DFT results

crystal  space group  case  functional  remark  result
MgCu5(110)  #12  10.0 Å film  DFT (LDA)  -  work function 4.73 eV
Ga2V2O7(110)  #12  14.6 Å film  HISS  doubtful: the cells may be in different spin or electronic states, so their differences needn't come from the stated change  ionisation energy 6.03 eV
In2Te(100)  #12  12.9 Å film  DFT-PBEsol  -  mean density of states in a window of roughly ±0.2 eV centred on EF 0.345 states/eV per atom
MnNiCu2  I4/mmm  (100) surface, 7.0 Å film  DFT (LDA)  -  mean density of states in a window of roughly ±0.2 eV centred on EF 0.681 states/eV per atom; degree of spin polarisation around EF -30.86 %; maximum local spin moment 3.633 Bohr magnetons
W2CoPt5  #38  -  MACE-MPA-0 (machine-learned potential)  -  bulk modulus B0 290 GPa
D019 Fe3Ga  P63/mmc  -  PBEsol+DMFT  -  largest persistent d-electron local moment in the paramagnet 1.656 Bohr magnetons; largest instantaneous d-electron local moment 2.284 Bohr magnetons
Cs4HF3  #221  oxygen at the fluorine position (O_F), 1 in 12  DFT (LDA)  doubtful: the moment doesn't fit the electron count, so bands are partly filled on this k-mesh  net spin magnetisation per cell 0.573 Bohr magnetons; maximum local spin moment 0.594 Bohr magnetons
Ni3GeTe2  #194  -  DFT (LDA)  -  mean atomic volume 17.3 Å^3/atom
CoNi3Ag2Al6  I4mm  -  MACE-MPA-0 (machine-learned potential)  -  bulk modulus B0 130 GPa
TaNbV10  #12  -  WC  doubtful: it includes the strain energy of another functional's geometry  mixing energy relative to NbV5 and TaV5 in the Cmmm structure 0.555 meV atom⁻¹
MgIn8(001)  #139  4.9 Å film  PET-OMAD-S (machine-learned potential)  -  surface energy per unit area 0.51 J/m²
Hf4VN4  I4/m  -  TM  doubtful: it includes the strain energy of another functional's geometry  enthalpy of formation -1.60 eV/atom
CaMg2Cu4  #140  -  SevenNet-0 (machine-learned potential)  -  enthalpy of formation -0.11 eV/atom
MgIn4Ga4  #139  -  DFT-PBEsol  without LO-TO splitting  maximum zone-center phonon frequency (no LO-TO splitting) 168 1/cm
Pd8Au  #12  -  DFT-PBEsol  -  mean density of states in a window of roughly ±0.4 eV centred on EF 1.661 states/eV per atom
TaW5Mo4(110)  #123  6.7 Å film  r²SCAN+rVV10+SOC  -  work function 4.90 eV
Ge2ZrTiO6  #160  aluminum at the germanium position (Al_Ge) (site 2 of 2), 1 in 6  DFT-HSE06  -  energy of substitution -0.99 eV
Ti2Pd2Ag(100)  #127  14.8 Å film  optB88-vdW  -  mean density of states in a window of roughly ±0.2 eV centred on EF 1.187 states/eV per atom
Ba2YS3  #12  -  DFT-r2SCAN  -  lattice parameter a 7.393 Å; lattice parameter b 12.78 Å; unit cell dimension c 7.549 Å; crystallographic density Dx 4.530 g cm⁻³; average nearest-neighbor distance ⟨dNN⟩ 2.911 Å; conventional-cell β 109.1 °
NbRh5Si  #123  neutral rhodium-on-silicon antisite defect (Rh_Si), 28-atom cell, from the pure elements  DFT-r2SCAN  -  E_form 5.03 eV
Tl2HgBr4  #12  -  HSEsol  -  theoretical Eg 2.81 eV
YMn2B2  I4/mmm  (100) surface, 6.9 Å film  rVV10  doubtful: it includes the strain energy of another functional's geometry  surface energy per unit area 2.48 J/m²
Pt3ZnPb2  #63  -  HSE12+SOC  -  mean atomic volume 19.9 Å^3/atom
Sc3SnO(100)  #127  12.3 Å film  r²SCAN+rVV10  -  surface energy per unit area 1.48 J/m²